Q: What does DFT (r2SCAN) give for an In atom (bonded to 5 O; 3.92 Å from the defect) at an O vacancy (charge +2; the missing O was bonded to 2 In and 2 Zn; nearest metals Zn at 2.1 Å, In at 2.2 Å, In at 2.6 Å, Zn at 2.8 Å and Zn at 3.1 Å) in amorphous In-Ga-Zn oxide (In:Ga:Zn = 5:1:6) (remark: such values missed their lab check, which had only other elements; a learned potential made the glass)?
A: The quadrupole coupling C_Q of ¹¹⁵In is -122 MHz and the field-gradient asymmetry η is 0.85.

Q: What does LAK on r2SCAN geometries give for an In atom (bonded to 6 O at 2.17 to 2.26 Å) in In-Ga-Zn oxide (amorphous, 4:1:1 metal atomic ratio) (melt-quench model no. 5, without defects) (remark: such values missed their lab check, which had only other elements; a learned potential made the glass)?
A: The quadrupole coupling C_Q of ¹¹⁵In is 76 MHz.

Task: estimate the LAK on r2SCAN geometries result for an In atom (bonded to 6 O; 3.12 Å from the defect) at interstitial H (charge +1; as a hydroxyl; nearest metals In at 2.5 Å, In at 2.5 Å, Ga at 2.5 Å, Ga at 2.5 Å and In at 2.9 Å) in In-Ga-Zn oxide (amorphous, 2:1:1 metal atomic ratio) (remark: such values missed their lab check, which had only other elements; a learned potential made the glass).
Answer: quadrupole coupling C_Q of ¹¹⁵In -179 MHz

Task: estimate the LAK on r2SCAN geometries result for an In atom (bonded to 4 O at 2.05 to 2.14 Å) in In-Ga-Zn oxide (amorphous, 2:3:1 metal atomic ratio) (melt-quench model no. 3, without defects) (remark: such values missed their lab check, which had only other elements; a learned potential made the glass; the sign means little, as η is near 1).
Answer: quadrupole coupling C_Q of ¹¹⁵In -261 MHz

Q: What does LAK on r2SCAN geometries give for an In atom (with a share of the trapped electrons; neighbours O at 2.16, 2.16, 2.26, 2.37 and 2.58 Å; nearest metal In at 2.86 Å; 3.84 Å from the defect) at interstitial H (charge -1; as a hydroxyl; nearest metals In at 2.4 Å, In at 2.5 Å, In at 2.7 Å, In at 2.9 Å and In at 2.9 Å) in a-In2O3 (remark: such values missed their lab check, which had only other elements; a learned potential made the glass; it may ionize in a larger cell; metals trap two of the electrons, and in HSE06 such forms are almost never as stable as charge +1; includes a lasting rearrangement of the glass)?
A: The quadrupole coupling C_Q of ¹¹⁵In is 229 MHz and the field-gradient asymmetry η is 0.27.

Q: What does DFT (r2SCAN) give for an In atom (bonded to 6 O; 3.53 Å from the defect) at interstitial H (charge -1; as a hydroxyl; nearest metals Ga at 2.4 Å, Ga at 2.5 Å, In at 3.1 Å, Ga at 3.3 Å and Ga at 3.3 Å) in In-Ga-Zn oxide (amorphous, 1:2:1 metal atomic ratio) (remark: such values missed their lab check, which had only other elements; a learned potential made the glass; metals trap two of the electrons, and in HSE06 such forms are almost never as stable as charge +1; includes a lasting rearrangement of the glass)?
A: The quadrupole coupling C_Q of ¹¹⁵In is -202 MHz and the field-gradient asymmetry η is 0.14.

Q: What does HSE06 on r2SCAN geometries give for an In atom (bonded to 5 O and 1 H; to 6 O without the defect; 2.05 Å from the defect) at an O vacancy holding one H (charge -1; as H on metal; the missing O was bonded to 4 In; nearest metals In at 2.0 Å, In at 2.2 Å, In at 2.3 Å, In at 2.6 Å and Zn at 3.5 Å) in amorphous In-Zn oxide (In:Zn = 2:1) (remark: such values missed their lab check, which had only other elements; a learned potential made the glass; it may ionize in a larger cell; metals trap two of the electrons, and in HSE06 such forms are almost never as stable as charge +1)?
A: The quadrupole coupling C_Q of ¹¹⁵In is -110 MHz.

Q: What does LAK on r2SCAN geometries give for an In atom (bonded to 6 O; 3.67 Å from the defect) at interstitial H (charge +1; as a hydroxyl; nearest metals Ga at 2.4 Å, In at 2.6 Å, Ga at 2.7 Å, Ga at 2.9 Å and Ga at 3.0 Å) in amorphous In-Ga oxide (In:Ga = 1:5) (remark: such values missed their lab check, which had only other elements; a learned potential made the glass)?
A: The quadrupole coupling C_Q of ¹¹⁵In is 245 MHz.

Task: estimate the DFT (r2SCAN) result for an In atom (bonded to 5 O; 3.43 Å from the defect) at an O vacancy holding two H (charge 0; as two H on metals; the missing O was bonded to 2 Ga and 1 Zn; nearest metals Ga at 1.6 Å, Ga at 2.1 Å, Zn at 2.1 Å, Ga at 3.2 Å and In at 3.5 Å) in amorphous In-Ga-Zn oxide (In:Ga:Zn = 10:1:1) (remark: such values missed their lab check, which had only other elements; a learned potential made the glass; includes a lasting rearrangement of the glass).
Answer: quadrupole coupling C_Q of ¹¹⁵In 315 MHz and field-gradient asymmetry η 0.23

Q: What does HSE06 on r2SCAN geometries give for an In atom (bonded to 5 O; 3.80 Å from the defect) at interstitial H (charge -1; as H on metal; nearest metals Ga at 1.5 Å, Ga at 2.8 Å, Ga at 3.0 Å, Ga at 3.3 Å and In at 3.4 Å) in amorphous In-Ga oxide (In:Ga = 1:2) (remark: such values missed their lab check, which had only other elements; a learned potential made the glass; usually not the lowest form at this charge)?
A: The quadrupole coupling C_Q of ¹¹⁵In is -256 MHz.

Task: estimate the DFT (r2SCAN) result for an In atom (bonded to 5 O; 3.82 Å from the defect) at interstitial H (charge +1; as a hydroxyl; nearest metals Zn at 2.5 Å, In at 2.6 Å, In at 2.7 Å, In at 2.9 Å and In at 3.1 Å) in non-crystalline In-Zn oxide of metal composition In:Zn = 5:1 (remark: such values missed their lab check, which had only other elements; a learned potential made the glass).
Answer: quadrupole coupling C_Q of ¹¹⁵In 159 MHz and field-gradient asymmetry η 0.49

Q: What does DFT (r2SCAN) give for an In atom (bonded to 6 O; 3.94 Å from the defect) at an O vacancy holding one H (charge -1; as H on metal; the missing O was bonded to 2 In and 1 Ga; nearest metals Ga at 1.7 Å, In at 1.8 Å, In at 2.2 Å, Ga at 3.1 Å and Ga at 3.4 Å) in In-Ga-Zn oxide (amorphous, 3:2:1 metal atomic ratio) (remark: such values missed their lab check, which had only other elements; a learned potential made the glass; it may ionize in a larger cell; metals trap two of the electrons, and in HSE06 such forms are almost never as stable as charge +1)?
A: The quadrupole coupling C_Q of ¹¹⁵In is 144 MHz and the field-gradient asymmetry η is 0.80.

Q: What does LAK on r2SCAN geometries give for an In atom (bonded to 6 O at 2.13 to 2.33 Å) (the lower in coupling of 2 such) in non-crystalline In-Ga oxide of metal composition In:Ga = 3:1 (melt-quench model no. 6, without defects) (remark: such values missed their lab check, which had only other elements; a learned potential made the glass)?
A: The quadrupole coupling C_Q of ¹¹⁵In is -169 MHz.

Q: What does DFT (r2SCAN) give for an In atom (bonded to 6 O; 2.85 Å from the defect) at interstitial H (charge -1; as a hydroxyl; nearest metals Ga at 2.3 Å, Zn at 2.6 Å, In at 2.7 Å, Ga at 2.8 Å and In at 2.8 Å) in In-Ga-Zn oxide (amorphous, 3:1:2 metal atomic ratio) (remark: such values missed their lab check, which had only other elements; a learned potential made the glass; it may ionize in a larger cell; metals trap two of the electrons, and in HSE06 such forms are almost never as stable as charge +1)?
A: The quadrupole coupling C_Q of ¹¹⁵In is -115 MHz and the field-gradient asymmetry η is 0.13.

Q: What does LAK on r2SCAN geometries give for an In atom (bonded to 5 O at 2.08 to 2.18 Å) in amorphous In-Ga oxide (In:Ga = 2:1) (defect-free, quenched sample 3) (remark: such values missed their lab check, which had only other elements; a learned potential made the glass)?
A: The quadrupole coupling C_Q of ¹¹⁵In is 225 MHz.

Task: estimate the HSE06 on r2SCAN geometries result for an In atom (bonded to 5 O; to 6 O without the defect; 2.28 Å from the defect) at an O vacancy with one H 2.6 Å away (charge -1; as H on metal; the missing O was bonded to 3 In and 1 Zn; the metals nearest to the vacant site are In at 1.8 Å, Zn at 2.3 Å, In at 2.3 Å, In at 2.6 Å and Zn at 2.8 Å) in In-Ga-Zn oxide (amorphous, 2:1:3 metal atomic ratio) (remark: such values missed their lab check, which had only other elements; a learned potential made the glass; it may ionize in a larger cell; metals trap two of the electrons, and in HSE06 such forms are almost never as stable as charge +1; the sign means little, as η is near 1).
Answer: quadrupole coupling C_Q of ¹¹⁵In 128 MHz

Q: What does LAK on r2SCAN geometries give for an In atom (bonded to 5 O at 2.04 to 2.36 Å) in In-Ga-Zn oxide (amorphous, 5:1:3 metal atomic ratio) (melt-quench model no. 6, without defects) (remark: such values missed their lab check, which had only other elements; a learned potential made the glass)?
A: The quadrupole coupling C_Q of ¹¹⁵In is -171 MHz.

Task: estimate the LAK on r2SCAN geometries result for an In atom (bonded to 6 O; 3.72 Å from the defect) at an O vacancy holding one H (charge -1; as H on metal; the missing O was bonded to 2 In and 1 Ga; nearest metals Ga at 1.6 Å, In at 1.6 Å, In at 2.8 Å, Ga at 3.2 Å and Zn at 3.5 Å) in In-Ga-Zn oxide (amorphous, 2:1:2 metal atomic ratio) (remark: such values missed their lab check, which had only other elements; a learned potential made the glass; it may ionize in a larger cell; metals trap two of the electrons, and in HSE06 such forms are almost never as stable as charge +1).
Answer: quadrupole coupling C_Q of ¹¹⁵In 176 MHz

Q: What does LAK on r2SCAN geometries give for an In atom (bonded to 6 O; 3.85 Å from the defect) at an O vacancy with one H 3.0 Å away (charge -1; as H on metal; the missing O was bonded to 1 In and 2 Zn; the metals nearest to the vacant site are In at 1.5 Å, Zn at 1.7 Å, Zn at 2.6 Å, Ga at 3.1 Å and Zn at 3.1 Å) in In-Ga-Zn oxide (amorphous, 1:1:4 metal atomic ratio) (remark: such values missed their lab check, which had only other elements; a learned potential made the glass; metals trap two of the electrons, and in HSE06 such forms are almost never as stable as charge +1)?
A: The quadrupole coupling C_Q of ¹¹⁵In is 234 MHz.

Q: What does HSE06 on r2SCAN geometries give for an In atom (bonded to 5 O; 3.88 Å from the defect) at interstitial H (charge -1; as a hydroxyl; nearest metals Ga at 2.4 Å, In at 2.5 Å, In at 2.6 Å, Ga at 2.9 Å and In at 3.1 Å) in In-Ga-Zn oxide (amorphous, 3:1:1 metal atomic ratio) (remark: such values missed their lab check, which had only other elements; a learned potential made the glass; it may ionize in a larger cell; metals trap two of the electrons, and in HSE06 such forms are almost never as stable as charge +1; includes a lasting rearrangement of the glass)?
A: The quadrupole coupling C_Q of ¹¹⁵In is 135 MHz.

Task: estimate the DFT (r2SCAN) result for an In atom (bonded to 4 O; 3.95 Å from the defect) at interstitial H (charge -1; as H on metal; nearest metals Zn at 1.6 Å, Zn at 1.9 Å, In at 2.2 Å, Zn at 3.0 Å and Zn at 3.1 Å) in non-crystalline In-Zn oxide of metal composition In:Zn = 1:3 (remark: such values missed their lab check, which had only other elements; a learned potential made the glass; usually not the lowest form at this charge; the sign means little, as η is near 1).
Answer: quadrupole coupling C_Q of ¹¹⁵In 188 MHz and field-gradient asymmetry η 0.97

Task: estimate the DFT (r2SCAN) result for an In atom (with a share of the trapped electrons; neighbours O at 2.07, 2.09, 2.18 and 2.40 Å; nearest metal In at 2.66 Å; 2.68 Å from the defect) at interstitial H (charge -1; as a hydroxyl; nearest metals Ga at 2.3 Å, Ga at 2.6 Å, In at 2.6 Å, Ga at 2.6 Å and In at 2.7 Å) in amorphous In-Ga oxide (In:Ga = 1:1) (remark: such values missed their lab check, which had only other elements; a learned potential made the glass; metals trap two of the electrons, and in HSE06 such forms are almost never as stable as charge +1; includes a lasting rearrangement of the glass).
Answer: quadrupole coupling C_Q of ¹¹⁵In -321 MHz and field-gradient asymmetry η 0.61

Q: What does HSE06 on r2SCAN geometries give for an In atom (bonded to 5 O; to 6 O without the defect; 3.77 Å from the defect) at interstitial H (charge -1; as a hydroxyl; nearest metals Zn at 2.2 Å, Zn at 2.4 Å, Zn at 2.5 Å, In at 2.7 Å and In at 2.7 Å) in non-crystalline In-Zn oxide of metal composition In:Zn = 1:2 (remark: such values missed their lab check, which had only other elements; a learned potential made the glass; metals trap two of the electrons, and in HSE06 such forms are almost never as stable as charge +1; includes a lasting rearrangement of the glass)?
A: The quadrupole coupling C_Q of ¹¹⁵In is 210 MHz.

Task: estimate the LAK on r2SCAN geometries result for an In atom (bonded to 5 O; 3.23 Å from the defect) at two interstitial H from a split H2 (charge 0; as one H on metal and a hydroxyl; the metals nearest to either H are Zn at 1.7 Å, Zn at 1.7 Å, Zn at 2.3 Å, Ga at 2.4 Å and Ga at 2.6 Å) in low-density amorphous InGaZnO4 (5.53 g/cm³) (remark: such values missed their lab check, which had only other elements; a learned potential made the glass).
Answer: quadrupole coupling C_Q of ¹¹⁵In -181 MHz